First-principles data

Formula  Symmetry  Method  Result
Cs2Cu3F12Zr  No. 11  DFT (r2SCAN)  DOS effective mass md* of the conduction band 5.3 mₑ; CB effective density of states at 300 K 3.1e+20 cm^-3; energy difference from the first conduction band to the next with the same spin 0.29 eV; energy of the opposite-spin conduction band minimum above the CBM 0.53 eV; valence band DOS mass 11 mₑ; NV (300 K) 9.3e+20 cm^-3
Cs3Ce2TbS6  C2/m  r2SCAN+rVV10  DOS effective mass md* of the conduction band 1.3 mₑ; CB effective density of states at 300 K 3.8e+19 cm^-3; energy difference from the first conduction band to the next with the same spin 0.25 eV; valence band DOS mass 31 mₑ; NV (300 K) 4.3e+21 cm^-3; spacing between the uppermost valence band and the next one of like spin 2.00 eV